Simulation summary

Calculations on H_i near the Al2O3/In0.5Ga0.5As(110) interface (0.1 Å into the In0.5Ga0.5As from interface 2, the lower (110) face of In0.5Ga0.5As against Al2O3, bonded to 1 As at charge +1, bonded to 1 Ga at charge -1) with HISS (remark: one site in one model; shallow levels aren't counted; its depth differs with its charge) yield a stable charge with the Fermi level at the VBM of In0.5Ga0.5As of 1 e and a stable charge with the Fermi level at the CBM of In0.5Ga0.5As of -1 e.